Computed values

[PET-OMat-S (machine-learned potential)] BiCs₃As₆Se₁₂ (space group P3̄): formation energy from the elements = -0.46 eV/atom